First-principles data

At the r²SCAN level, In2Ga2PAs3 [No. 156] (at 4 gigapascals) (remark: without LO-TO splitting) shows a highest Γ-point phonon frequency of 350 cm⁻¹.

According to PBEsol, K2ZnGeCl6 [No. 146] (biaxial ε_∥ = -1.5%, (10-10) plane) (remark: without LO-TO splitting) has a highest Γ-point phonon frequency of 344 cm⁻¹.